Calculations on carbon-site boron (BC) in Zr₂TiC in P6̄m2 (1 in every 8 substituted) with r²SCAN yield a ΔE_sub of 1.24 eV. With r²SCAN+SOC, we obtain for a neutral palladium-on-platinum antisite defect (PdPt) in RhPtPdSn in Pmmm (calculated in a cell of 32 atoms) a DOS near EF (about ±0.4 eV) of 0.752 states/eV per atom. Calculations on a neutral sulfur-on-molybdenum antisite defect (SMo) in TiMo₂TaS₈ in P6̄m2 (calculated in a cell of 36 atoms) with HSE06 yield a DOS near EF (about ±0.4 eV) of 0.258 states/eV per atom. With HSE06+D3(BJ), we obtain for Al₃GaTeSeS₂ in Cm a 50th-percentile optical transition energy of 5.954 eV. Calculations on La₂SbO₂(1 0 1) surface in I4/mmm (3.8 Å thick) with r²SCAN (remark: doubtful: the cells may differ in a second way, such as a distortion that only some of them made, so their differences needn't come from the stated change) yield a DOS near EF (about ±0.2 eV) of 0.437 states/eV per atom. Calculations on AlTiSiN(112̄0) surface in P6₃mc (7.1 Å thick) with HSE06 (remark: doubtful: it includes the strain energy of another functional's geometry) yield an E_surf of 0.59 J/m^2. Calculations on a (010) film of Mg2BN2Br (about 10 Å thick, with Ga for the outermost B) with optB86b-vdW yield an EA of 3.27 eV. Calculations on AgCuAl(0 1 0) surface in P2₁/m (8.8 Å thick) with MACE-MPA-0 (machine-learned potential) yield an E_surf of 0.84 J/m^2. With LDA, we obtain for Zr₂Co₂Au(1 0 0) surface in P4/mbm (10.3 Å thick) a work function Φ of 3.91 eV. With r²SCAN, we obtain for Y₈TeSeS₈ in P1̄ a ΔEf of -2.24 eV per atom. Calculations on MgTaOs₂ in P4/mmm with PET-MAD-S 1.6 (machine-learned potential) yield a C44 of 91.95 GPa, a VRH Poisson's ratio of 0.254, a polycrystalline longitudinal sound velocity of 4.421 km s⁻¹, an aggregate shear-wave velocity VS of 2.538 km s⁻¹ and a ΘD (elastic) of 336.3 K. With HSE06, we obtain for Zr₃RhGa₅(101̄0) surface in P6̄2m (22.9 Å thick) (remark: doubtful: it includes the strain energy of another functional's geometry) an E_surf of 1.56 J/m^2. Calculations on tin-site bismuth (BiSn) in YRh₃Sn₂ in P6mm (1 in every 12 substituted) with HSE06 yield a DOS near EF (about ±0.4 eV) of 0.233 states/eV per atom. With HSE06, we obtain for Ag₂CdSnSTe₃ in Cm a calculated HOMO-LUMO gap of 0.643 eV. Calculations on La₄Ag₃Cu(1 1 0) surface in P4/mmm (10.5 Å thick) with HSE03 yield a calculated Eg of 0.00 eV. Calculations on Nb₂W in I4/mmm with PBEsol yield a DOS near EF (about ±0.2 eV) of 0.927 states/eV per atom and a mean Fermi speed of 5.546 10⁵ m/s. Calculations on Pd₂InGa in P4/mmm with PBEsol yield a DOS near EF (about ±0.2 eV) of 0.383 states/eV per atom, a mean Fermi speed of 7.810 10⁵ m/s, a shear modulus (VRH average) of 36.89 GPa, a polycrystalline Young's modulus (Hill) of 101.9 GPa, a C11 of 177.8 GPa and a C12 of 131.1 GPa. With HSE06+D3, we obtain for TaO₂I in Cmcm a calculated Eg of 1.55 eV. With N12, we obtain for vanadium-site tungsten (W_V) in Sc₂VNi₉ in P4/mmm (1 in every 4 substituted) (remark: doubtful: it includes the strain energy of another functional's geometry) a ΔE_sub of 0.36 eV. With MACE-MPA-0 (machine-learned potential), we obtain for Zn₂Ta₃NbN₈ in R3̄m a ΘD (elastic) of 468.1 K. Calculations on MnFeAs(101̄0) surface in P6̄2m (5.4 Å thick) with HSE06 yield a DOS near EF (about ±0.2 eV) of 0.236 states/eV per atom, a near-EF spin polarization of 25.15 % and a largest single-site spin moment (m_max) of 4.049 μB. With GAM, we obtain for the (110) surface of LiCdBO3 in P-1 (8.8 Å film) an ionization potential of 5.18 eV. With PBEsol, we obtain for PdSnSe₂(112̄0) surface in R3̄m (3.9 Å thick) an E_surf of 0.39 J/m^2. Calculations on AlIn in Pmma with r²SCAN yield a calculated Eg of 0.00 eV. Calculations on BaAg₂In₂(1 0 0) surface in P4/nmm (7.2 Å thick) with r²SCAN yield a DOS near EF (about ±0.2 eV) of 0.702 states/eV per atom. With LDA, we obtain for a neutral F vacancy in Na2ThF6 in P-31m (27-atom cell, from the pure elements) (remark: doubtful: it includes the strain energy of another functional's geometry) a ΔEf of 6.78 eV. With PBEsol, we obtain for the (110) surface of YScCu2 in P4/mmm (7.0 Å film) a work function Φ of 3.35 eV. With r²SCAN, we obtain for the (010) surface of Mg2Pd3As2 in C2/m (9.2 Å film) an average nearest-neighbor distance ⟨dNN⟩ of 2.530 Å, an extent of the slab's atomic coordinates along the surface normal of 7.696 Å and a shortest interatomic distance d_min of 2.430 Å. Calculations on Ag₂In₂GeO₆(0 1 0) surface in C2/m (9.5 Å thick) with HSE06 yield an EA of 3.55 eV. Calculations on sulfur-site polonium (PoS) in a sheet of Re₂SSeTe₂ (1 in every 6 substituted) with HSE06 (remark: doubtful: the cell isn't fully relaxed) yield an ionization potential of 5.47 eV. Calculations on the (010) surface of MgY3Ir2RhZn2 in Amm2 (12.3 Å film) with PBEsol yield a DOS near EF (about ±0.2 eV) of 0.371 states/eV per atom. Calculations on MgHg₄STe₄(1 0 0) surface in I4̄m2 (9.1 Å thick) with PET-OMAD-S (machine-learned potential) yield an E_surf of 0.18 J/m^2.